Simulation summary

Compound & System & Theory & Remark & Result \\
\hline
Sr-Si co-doped wurtzite AlN with 8.33% Sr and 8.33% Si on the cation sites & zero stress, single Al40Sr4Si4N48 SQS, homogeneous polarization switching via the nonpolar h-BN-like phase & GGA-PBEsol & not checked against measurements & ΔE_sw (switching barrier) 268.4 meV per formula unit; energy of the polarization-reversed state with respect to the starting state, for a fixed dopant arrangement 1.3 meV per formula unit; spontaneous polarization P_s (half the switched charge along c) 130.5 μC cm⁻² \\
ZrO2, polar orthorhombic Pca21 structure, O sublattice 1.56% vacant with no charge compensation & (001) film, biaxial strain of -2%, Zr32O63 cell, homogeneous reversal via Pbcm in which oxygen passes through the cation planes & GGA-PBEsol & not checked against measurements & ΔE_sw (switching barrier) 108.8 meV per formula unit; energy of the polarization-reversed state with respect to the starting state, for a fixed dopant arrangement 0.2 meV per formula unit; spontaneous polarization P_s (half the switched charge along c) 64.1 μC cm⁻² \\
Zn-Zr co-doped wurtzite GaN with 8.33% Zn and 8.33% Zr on the cation sites & (0001)-oriented film at -2% biaxial strain, single Ga40Zn4Zr4N48 special quasirandom structure, lowest unconstrained polarization-switching path found for 48 formula units & LDA & not checked against measurements & ΔE_sw (switching barrier) 115.9 meV per formula unit \\
polar orthorhombic (Pca21) Hf0.5Zr0.5O2 with Sc on 3.12% of the cation sites and P on 3.12% of the cation sites & stress-free, one quasi-random Hf15Zr15ScPO64 cell, lowest unconstrained path found for polarization reversal in 32 formula units & r2SCAN+rVV10 & not checked against measurements & ΔE_sw (switching barrier) 40.2 meV per formula unit \\
polar orthorhombic ZrO2 (space group 29) with cation-site Zn at 3.12% and compensating O vacancies on 1.56% of the O sublattice & (001) film, +2% biaxial strain, Zr31ZnO63 SQS cell, homogeneous polarization switching with polar and spacer layers interchanged & LDA & not checked against measurements & ΔE_sw (switching barrier) 24.1 meV per formula unit; energy of the polarization-reversed state with respect to the starting state, for a fixed dopant arrangement 13.8 meV per formula unit; spontaneous polarization P_s (half the switched charge along c) 45.7 μC cm⁻² \\
Zn-Sn co-doped wurtzite AlN with 12.5% Zn and 12.5% Sn on the cation sites & cell relaxed to zero stress, single Al36Zn6Sn6N48 SQS, lowest-energy polarization inversion path found with no imposed uniformity, 48 f.u. & HSE06 on r2SCAN+rVV10 geometries & not checked against measurements & ΔE_sw (switching barrier) 83.3 meV per formula unit \\
wurtzite Zn0.67Mg0.33O:In with 4.17% cation-site substitution and 2.08% of cation sites vacant for charge compensation & cell relaxed to zero stress, single Zn29Mg16In2O48 SQS, lowest-energy polarization inversion path found with no imposed uniformity, 48 f.u. & r²SCAN & not checked against measurements & ΔE_sw (switching barrier) 31.7 meV per formula unit \\
polar orthorhombic HfO2 (space group 29) with cation-site La at 6.25% and compensating O vacancies on 1.56% of the O sublattice & (001) film, -3% biaxial strain, Hf30La2O63 SQS cell, homogeneous polarization switching with polar and spacer layers interchanged & HSE06 on r2SCAN+rVV10 geometries & not checked against measurements & ΔE_sw (switching barrier) 77.6 meV per formula unit \\